- AlAs, iron interstitial defect (Fe<sub>i</sub>): r2SCAN with HSE06 band edges (remark: a lower state may be missing; such peaks were too low in GaN) emission peak energy for radiative hole capture in charge state 0 1.11 eV
- cubic Rh in No. 225, vacancy-trapped nitrogen, vacancies in equilibrium, under 1 bar each of NH3 and H2, if no compound forms: PBEsol on rescaled r2SCAN geometries (remark: not checked against measurements) log10 of the equilibrium concentration of dissolved N in atoms per host atom at 100 °C -46.8, log10 of the equilibrium concentration of dissolved N in atoms per host atom at 400 °C -25.0, log10 of the equilibrium concentration of dissolved N in atoms per host atom at 800 °C -14.7
- amorphous InGaZnO4 of low density (4.75 g/cm³), O atom (neighbours Ga at 1.86 Å (which has 4 O), Ga at 1.95 Å (4 O), In at 2.05 Å (5 O)), defect-free, quenched sample 1, 1 eV broadening, energy scale calibrated to ZnO's measured peak: LAK with a full core hole on r2SCAN geometries (remark: such values missed their lab check; a learned potential made the glass) onset energy of the oxygen K-edge NEXAFS spectrum at the 0.25 Mb level 531.94 eV, E<sub>centroid</sub> (O K-edge XAS, 528–548 eV) 538.51 eV, O K-edge NEXAFS peak position (1st of 2) 534.3 eV, energy of the 2nd of 2 maxima in the oxygen K-edge X-ray absorption spectrum 538.2 eV
- wurtzite GaN containing 25 at.% scandium relative to total cations, (0001) film at +2% biaxial strain, one quasi-random Ga36Sc12N48 cell: DFT-LDA (remark: the same calculation in r2SCAN+rVV10 missed its lab check) optical dielectric constant normal to the c-axis 6.17, ε<sub>∞</sub> parallel to c 6.31
- bare Ru(0001) surface versus a methylated amorphous SiO<sub>2</sub> surface used to model SiOCH, with 2.8 Si-CH<sub>3</sub> and 1.4 OH per nm², initial uptake of tricarbonyl(1,3-cyclohexadiene)ruthenium after the inhibitor butanal (100 Pa; a full layer wherever it stays), precursor at 10 Pa: transition-state theory on rev-vdW-DF2//r2SCAN+rVV10 (no better than guessing on published processes) (remark: this method missed its lab check on sticking probabilities; first steps on ideal surfaces, not a film's selectivity; one patch of a glass that a learned potential made; the limits are for a further step that takes 1 s or no time; the slab may have a lower form; this approach missed its lab check on selectivity; uptake on Ru(0001) may be too high) lower limit of log_10[R<sub>uptake</sub>(Ru(0001))/R<sub>uptake</sub>(SiOCH)] at 150 °C -0.4, lower limit of log_10[R<sub>uptake</sub>(Ru(0001))/R<sub>uptake</sub>(SiOCH)] at 250 °C -0.6, lower limit of log_10[R<sub>uptake</sub>(Ru(0001))/R<sub>uptake</sub>(SiOCH)] at 350 °C -0.7, upper bound on log10 of the uptake-rate ratio, Ru(0001) to SiOCH, at 150 °C 2.0, upper bound on log10 of the uptake-rate ratio, Ru(0001) to SiOCH, at 250 °C 1.2, upper bound on log10 of the uptake-rate ratio, Ru(0001) to SiOCH, at 350 °C 0.6
- dried amorphous SiO<sub>2</sub> substrate with exposed, strained silicon sites and 1.4 × 10¹⁴ free OH groups per cm², C atom (in C5H9O2; bonded to 2 O and C) of reacted tBuCOOH (split into C5H9O2 (on Si) and H (on O)), coverage 0.69 per nm²: r2SCAN ΔSCF on r2SCAN+rVV10 geometries (remark: not checked against measurements; one small patch, and a learned potential made the glass; the surface is metastable, as it has a lower form; other products may be lower) initial-state part of the C 1s shift (relative to C bonded to 2 O and C in gaseous tBuCOOH) 1.14 eV
- the Σ17 (334)[1-10] symmetric tilt grain boundary in bcc Ta: r2SCAN meta-GGA (remark: not checked against measurements; a lower structure may exist; may depend on the cell's size) separation work with plain, relaxed crystal surfaces as the final state 4.54 J/m^2
- bare Mo(110), H2O adsorbed on a full inhibitor layer of acetylacetone (enol) (bound by Hacac → C5H7O2* + ½ H2; 3.3 per nm²), 1.54 nm² cell: r2SCAN+rVV10 (remark: this method missed its lab check on layers' densities and losses; includes a rearrangement of the surface; the reference surface relaxed to a lower form) E<sub>ads</sub> of the molecule (negative = bound) -0.31 eV